Relaxed structures from a DFT study of Ir on Si's site in Si3N4 (P63/m)

They can include metastable forms, forms that only their symmetry keeps from distorting, and reference structures, such as a clean host or a free molecule. Many lattices were held, and may come from another functional. Learned potentials proposed many of the starting structures, and made any amorphous part.

A supercell with the defect (1 Ir, 96 N and 71 Si atoms, charge -1), relaxed in HSE06:
168
Lattice="0 -13.173 0 11.4082 -6.5865 0 -3.8027 6.5865 11.6245" pbc="T T T"
Si 11.176 -17.153 0.705
N 8.638 -15.375 0.732
Si 5.429 -14.682 0.714
Si 2.431 -14.295 0.716
Si 10.026 -14.333 0.726
N 5.22 -12.965 0.719
N 1.397 -11.165 0.742
N 8.984 -11.167 0.741
Si 7.38 -10.512 0.727
N -0.018 -8.809 0.701
N 4.839 -8.779 0.737
N 7.586 -8.805 0.726
Si 1.579 -8.115 0.712
Si 9.174 -8.137 0.745
Si 6.226 -7.744 0.733
N 1.399 -6.373 0.716
N 5.174 -4.608 0.733
Si 3.603 -3.872 0.743
N 1.026 -2.154 0.73
N 3.826 -2.162 0.726
N 8.889 -6.443 0.779
N 10.39 -17.618 2.2
Si 7.825 -15.86 2.185
N 6.244 -15.142 2.173
N 2.395 -13.368 2.182
N 9.998 -13.378 2.177
Si 5.181 -12.023 2.176
Si 2.214 -11.639 2.176
Si 9.821 -11.647 2.182
N 3.809 -10.976 2.187
N 6.591 -11.016 2.18
Si 4.013 -9.262 2.178
N 2.426 -8.55 2.172
N 10.031 -8.565 2.193
N 6.176 -6.795 2.187
Si 8.977 -5.452 2.188
Si 1.383 -5.431 2.175
Si 6.013 -5.069 2.181
N 0.006 -4.387 2.174
N 2.784 -4.401 2.181
N 7.603 -4.397 2.191
Si 0.215 -2.669 2.178
N 8.63 -15.347 3.635
Si 5.395 -14.698 3.623
Si 10.033 -14.324 3.634
N 5.2 -12.979 3.617
N 1.38 -11.195 3.636
N 8.989 -11.199 3.631
Si -0.213 -10.506 3.629
Si 7.394 -10.513 3.634
N 0.001 -8.785 3.63
N 4.82 -8.766 3.633
N 7.6 -8.79 3.638
Si 1.594 -8.111 3.629
Si 9.193 -8.113 3.647
Si 6.221 -7.745 3.637
N 1.41 -6.384 3.626
N 5.178 -4.616 3.633
Si 3.591 -3.912 3.636
N 1.016 -2.171 3.632
N 3.801 -2.197 3.632
Si 2.419 -1.15 3.629
N 9.005 -6.388 3.655
Si 5.173 -12.04 5.081
Si 2.209 -11.654 5.085
N 3.8 -10.984 5.083
N 6.589 -11.036 5.065
Si 4.019 -9.275 5.082
N 2.441 -8.551 5.085
N -1.401 -6.783 5.082
N 6.191 -6.794 5.091
Si 1.378 -5.435 5.08
Si 8.99 -5.432 5.097
Si -1.586 -5.054 5.089
Si 6.018 -5.062 5.085
N 0.008 -4.389 5.072
N 2.786 -4.427 5.08
N 7.611 -4.388 5.092
Si 0.209 -2.672 5.087
Si 7.824 -2.67 5.089
N -1.379 -1.967 5.101
N 6.231 -1.981 5.075
N 2.372 -0.207 5.082
N -1.018 2.186 5.091
N 8.632 -15.326 6.537
N 5.083 -13.033 6.489
N 1.372 -11.193 6.536
N 9.003 -11.168 6.523
Si -0.199 -10.459 6.527
N 4.834 -8.789 6.534
N 0.024 -8.749 6.54
Si 1.626 -8.096 6.546
Si -1.37 -7.709 6.549
Si 6.222 -7.749 6.543
N 1.418 -6.378 6.536
N 5.18 -4.582 6.524
Si 3.576 -3.925 6.536
N 1.035 -2.193 6.529
N 3.783 -2.22 6.539
Si 5.372 -1.551 6.522
Si 2.423 -1.157 6.534
Si 7.373 -10.572 6.559
N 7.586 -8.813 6.571
Si 9.183 -8.115 6.561
N 9.003 -6.374 6.557
N 6.567 -11.291 7.863
Si 5.129 -12.112 7.974
N 3.779 -11.007 8.002
Si 4.059 -9.317 7.985
N 2.492 -8.539 8.007
N -1.414 -6.756 7.995
N 6.108 -6.742 7.963
Si 1.359 -5.43 7.988
Si -1.643 -5.009 8.025
Si 6.01 -5.016 7.978
N -0.007 -4.386 7.981
N 2.783 -4.436 7.99
N 7.612 -4.366 7.991
Si 0.229 -2.681 7.987
Si 7.82 -2.645 7.992
N 6.219 -1.974 7.984
N -1.314 -1.904 7.985
N 2.362 -0.213 7.99
Si -2.388 1.215 7.982
Si 2.186 1.514 7.995
N -1.014 2.256 7.971
Ir 7.106 -10.129 9.442
N 5.027 -8.909 9.445
N 0.017 -8.748 9.446
Si 1.617 -8.096 9.442
Si -1.375 -7.701 9.445
Si 6.243 -7.597 9.447
N 1.406 -6.377 9.441
N 5.186 -4.58 9.444
N -2.432 -4.478 9.445
Si 3.576 -3.927 9.444
N 1.032 -2.191 9.445
N 3.783 -2.221 9.444
Si 5.372 -1.549 9.446
Si -2.044 -1.364 9.45
Si 2.422 -1.158 9.446
N 5.086 0.14 9.446
N -2.204 0.351 9.447
N 1.348 1.968 9.447
Si -0.217 2.713 9.447
N -2.78 4.439 9.446
N 7.744 -8.351 9.456
N 3.779 -11.007 10.893
Si 4.06 -9.317 10.905
N 2.492 -8.54 10.878
N -1.415 -6.755 10.894
N 6.105 -6.74 10.93
Si 1.36 -5.429 10.895
Si -1.643 -5.007 10.865
Si 6.01 -5.015 10.912
N -0.007 -4.386 10.906
N 2.784 -4.436 10.897
N 7.612 -4.366 10.9
Si 0.231 -2.681 10.904
Si 7.82 -2.645 10.899
N 6.219 -1.973 10.907
N -1.312 -1.903 10.913
N 2.362 -0.212 10.902
Si 5.129 1.063 10.917
Si -2.389 1.215 10.913
Si 2.187 1.514 10.898
N -1.014 2.256 10.923
N 6.565 -11.283 11.024
